DFT results

rhombohedral Sr-Pd-Ni-Zn compound SrPdNiZn in R3m | MACE-MPA-0 (machine-learned potential) | bulk modulus 53 GPa
Ta8Co3NiAl12 in R-3m | MACE-MPA-0 (machine-learned potential) | bulk modulus 182 GPa